{"formula": "the gas-phase reaction CH3F → CH2F + H", "xc": "r²SCAN+rVV10//PBE0-D3(BJ)", "remark": "not checked against measurements", "reaction enthalpy at 298 K [kJ/mol]": 399.7}
{"formula": "the gas-phase reaction Hf(iPr)4 → HfH(iPr)3 + propene", "xc": "PBE0-D3(BJ)", "remark": "not checked against measurements", "reaction enthalpy at 298 K [kJ/mol]": 118.9, "reaction entropy at 298 K and 1 bar [J/(mol K)]": 173}
{"formula": "gas-phase proton-transfer reaction MoO2I2 + N2H4 → MoO2(NH2NH)I + HI", "xc": "PW6B95-D3(BJ)//ωB97X-D3(BJ)", "remark": "the same calculation in ωB97M-V missed its lab check on transition metals' reaction enthalpies", "reaction enthalpy at 298 K [kJ/mol]": 19.1}
{"formula": "gas-phase oxidative addition of H2O to Ir(acac) giving IrH(acac)(OH)", "case": "acac: acetylacetonate", "xc": "PW6B95-D3(BJ)//ωB97X-D3(BJ)", "remark": "the same calculation in ωB97M-V missed its lab check on transition metals' reaction enthalpies", "reaction enthalpy at 298 K [kJ/mol]": -169.4}
{"formula": "gas-phase reaction HfCp2Cl2 → HfCpCl2 + Cp", "xc": "optB88-vdW//PBE0-D3(BJ)", "remark": "not checked against measurements", "reaction enthalpy at 298 K [kJ/mol]": 362.1}
{"formula": "HfI4 + AlH3 → HfHI3 + AlH2I (gas-phase ligand exchange)", "xc": "CCSD(T)//ωB97X-D3(BJ)", "remark": "not checked against measurements", "reaction enthalpy at 298 K [kJ/mol]": 43.8}
{"formula": "gas-phase reaction TiH(OtBu)3 → Ti(OtBu)2 + tBuOH", "xc": "ωB97M(2)//PBE0-D3(BJ)", "remark": "not checked against measurements", "reaction enthalpy at 298 K [kJ/mol]": 283.7}
{"formula": "the gas-phase ligand exchange MoCp(CO)2(NO) + AlH3 → MoH(CO)2(NO) + AlH2Cp", "xc": "PW6B95-D3(BJ)//ωB97X-D3(BJ)", "remark": "not checked against measurements", "reaction enthalpy at 298 K [kJ/mol]": 221.4}
{"formula": "the gas-phase reaction Ir(acac)(cod) → Ir(cod) + acac", "case": "acac: acetylacetonate, cod: 1,5-cyclooctadiene", "xc": "rev-vdW-DF2//PBE0-D3(BJ)", "remark": "not checked against measurements", "reaction enthalpy at 298 K [kJ/mol]": 478.1}
{"formula": "TiBr4 + SiH2Cl2 → TiHBr3 + SiHBrCl2 (gas-phase ligand exchange)", "xc": "ωB97M-V//ωB97X-D3(BJ)", "remark": "not checked against measurements", "reaction enthalpy at 298 K [kJ/mol]": 73.6, "Gibbs energy of reaction at 100 °C and 1 bar [kJ/mol]": 63.7, "Gibbs energy of reaction at 200 °C and 1 bar [kJ/mol]": 60.5, "Gibbs energy of reaction at 300 °C and 1 bar [kJ/mol]": 57.2, "Gibbs energy of reaction at 400 °C and 1 bar [kJ/mol]": 53.7}
{"formula": "RuF5 + SiH2Cl2 → RuClF4 + SiH2ClF (gas-phase ligand exchange)", "xc": "ωB97M-V//ωB97X-D3(BJ)", "remark": "not checked against measurements", "reaction enthalpy at 298 K [kJ/mol]": -104.1, "Gibbs energy of reaction at 100 °C and 1 bar [kJ/mol]": -104.9, "Gibbs energy of reaction at 200 °C and 1 bar [kJ/mol]": -105.1, "Gibbs energy of reaction at 300 °C and 1 bar [kJ/mol]": -105.3, "Gibbs energy of reaction at 400 °C and 1 bar [kJ/mol]": -105.5}
{"formula": "gas-phase reaction Si(NMe2)4 → SiH(NMe2)3 + MeN=CH2", "xc": "CCSD(T)//PBE0-D3(BJ)", "remark": "not checked against measurements", "reaction enthalpy at 298 K [kJ/mol]": 161.2}
{"formula": "gas-phase reaction WO2HCl → WO2 + HCl", "xc": "ωB97M-V//PBE0-D3(BJ)", "remark": "not checked against measurements; spin-contaminated", "reaction enthalpy at 298 K [kJ/mol]": 368.2, "Gibbs energy of reaction at 298 K and 1 bar [kJ/mol]": 327, "Gibbs energy of reaction at 500 K and 1 bar [kJ/mol]": 299, "Gibbs energy of reaction at 700 K and 1 bar [kJ/mol]": 271}
{"formula": "the gas-phase reaction ScCp3 + H2O → ScCp2(OH) + CpH", "xc": "PBE0-D3(BJ)", "remark": "not checked against measurements", "reaction enthalpy at 298 K [kJ/mol]": -31.6, "reaction entropy at 298 K and 1 bar [J/(mol K)]": 60}
{"formula": "gas-phase reaction TeH(NEtMe) → TeH2 + MeN=CHMe", "xc": "PBE0-D3(BJ)", "remark": "not checked against measurements", "reaction enthalpy at 298 K [kJ/mol]": 28.3, "reaction entropy at 298 K and 1 bar [J/(mol K)]": 157}
{"formula": "the gas-phase reaction Sc(iBu)3 → ScH(iBu)2 + Me2C=CH2", "xc": "ωB97M-V//PBE0-D3(BJ)", "remark": "not checked against measurements", "reaction enthalpy at 298 K [kJ/mol]": 103.0, "Gibbs energy of reaction at 298 K and 1 bar [kJ/mol]": 53, "Gibbs energy of reaction at 500 K and 1 bar [kJ/mol]": 15, "Gibbs energy of reaction at 700 K and 1 bar [kJ/mol]": -22}
{"formula": "gas-phase reaction HfCl4 + SiH3OSiOSiH3 → Hf(SiCl(OSiH3)2)Cl3", "case": "second reactant: a molecular model of a twofold Si, which is a silylene; surface modeled: silica", "xc": "PW6B95-D3(BJ)//ωB97X-D3(BJ)", "remark": "not checked against measurements", "reaction enthalpy at 298 K [kJ/mol]": -37.4}
{"formula": "vapor-phase conversion of Ru(CH2CHCH2)2 into RuH(CH2CHCH2)2(SiHCl2) via SiH2Cl2 oxidative addition", "xc": "PW6B95-D3(BJ)//ωB97X-D3(BJ)", "remark": "the same calculation in ωB97M-V missed its lab check on transition metals' reaction enthalpies", "reaction enthalpy at 298 K [kJ/mol]": -176.8}
{"formula": "gas-phase reaction Zr(CH3O)(MeCp)2(CH3) → Zr(cyclo[C(CH2)CHCHCHCH])(MeCp)(CH3) + CH3OH", "xc": "ωB97M(2)//PBE0-D3(BJ)", "remark": "not checked against measurements", "reaction enthalpy at 298 K [kJ/mol]": 224.7}
{"formula": "gas-phase reaction AlH2Cp → AlHCp + H", "xc": "ωB97M(2)//PBE0-D3(BJ)", "remark": "not checked against measurements", "reaction enthalpy at 298 K [kJ/mol]": 334.0}
{"formula": "the gas-phase reaction Si(CH3)3(NHSi(CH3)3) + SiH(OSiH3)3 → SiH(CH3)3 + Si(CH3)3(NHSi(OSiH3)3)", "case": "second reactant: a molecular model of a hydride; surface modeled: silica", "xc": "PBE0-D3(BJ)//ωB97X-D3(BJ)", "remark": "not checked against measurements", "reaction enthalpy at 298 K [kJ/mol]": -25.0}
{"formula": "the gas-phase reaction ZrCp2Me2 + H2O → ZrCp2Me(OH) + CH4", "xc": "CCSD(T)//PBE0-D3(BJ)", "remark": "not checked against measurements", "reaction enthalpy at 298 K [kJ/mol]": -153.8}
{"formula": "the gas-phase reaction dmbd → CH3C(CH2)CCH2 + CH3", "case": "dmbd: 2,3-dimethylbutadiene", "xc": "ωB97M(2)//PBE0-D3(BJ)", "reaction enthalpy at 298 K [kJ/mol]": 392.1}
{"formula": "gas-phase reaction Ge(nPr)Cl3 → GeHCl3 + propene", "xc": "ωB97M-V//PBE0-D3(BJ)", "remark": "not checked against measurements", "reaction enthalpy at 298 K [kJ/mol]": 131.8, "Gibbs energy of reaction at 298 K and 1 bar [kJ/mol]": 83, "Gibbs energy of reaction at 500 K and 1 bar [kJ/mol]": 47, "Gibbs energy of reaction at 700 K and 1 bar [kJ/mol]": 11}
{"formula": "gas-phase reaction SiI3OCH(CH3)2 → SiI2OCH(CH3)2 + I", "xc": "r²SCAN+rVV10//PBE0-D3(BJ)", "remark": "not checked against measurements", "reaction enthalpy at 298 K [kJ/mol]": 277.8}
{"formula": "gas-phase reaction SiHMe(OEt)2 → SiHMe(OH)(OEt) + C2H4", "xc": "r²SCAN-D4//PBE0-D3(BJ)", "remark": "not checked against measurements", "reaction enthalpy at 298 K [kJ/mol]": 62.0}
{"formula": "gas-phase reaction Ru(EtCp)(dmpd) → Ru(cyclo[C(CH2)CHCHCHCH])(dmpd) + CH3", "case": "dmpd: 2,4-dimethylpentadienyl", "xc": "r²SCAN-D4//PBE0-D3(BJ)", "remark": "not checked against measurements", "reaction enthalpy at 298 K [kJ/mol]": 296.3}
{"formula": "gas-phase reaction SiH3(NEtMe) → SiH2 + HNEtMe", "xc": "ωB97M-V//PBE0-D3(BJ)", "remark": "not checked against measurements", "reaction enthalpy at 298 K [kJ/mol]": 266.1, "Gibbs energy of reaction at 298 K and 1 bar [kJ/mol]": 220, "Gibbs energy of reaction at 500 K and 1 bar [kJ/mol]": 188, "Gibbs energy of reaction at 700 K and 1 bar [kJ/mol]": 156}
{"formula": "gas-phase oxygen transfer Ir(C2H4)Cp + N2O → IrO(C2H4)Cp + N2", "xc": "ωB97M-V//ωB97X-D3(BJ)", "remark": "this method missed its lab check on transition metals' reaction enthalpies", "reaction enthalpy at 298 K [kJ/mol]": -210.9, "Gibbs energy of reaction at 100 °C and 1 bar [kJ/mol]": -209.6, "Gibbs energy of reaction at 200 °C and 1 bar [kJ/mol]": -209.5, "Gibbs energy of reaction at 300 °C and 1 bar [kJ/mol]": -209.5, "Gibbs energy of reaction at 400 °C and 1 bar [kJ/mol]": -209.5}
{"formula": "gas-phase reaction Zr(OEt)4 + HF → ZrF(OEt)3 + EtOH", "xc": "ωB97M(2)//PBE0-D3(BJ)", "remark": "not checked against measurements", "reaction enthalpy at 298 K [kJ/mol]": -45.8}
{"formula": "the gas-phase oxidative addition Ir(EtCp) + CH3OH → IrH(CH3O)(EtCp)", "xc": "PW6B95-D3(BJ)//ωB97X-D3(BJ)", "remark": "the same calculation in ωB97M-V missed its lab check on transition metals' reaction enthalpies; strong spin-orbit coupling is left out", "reaction enthalpy at 298 K [kJ/mol]": -271.5}
{"formula": "gas-phase reaction InMe2(NHMe) → InHMe2 + HN=CH2", "xc": "ωB97M(2)//PBE0-D3(BJ)", "remark": "not checked against measurements", "reaction enthalpy at 298 K [kJ/mol]": 126.8}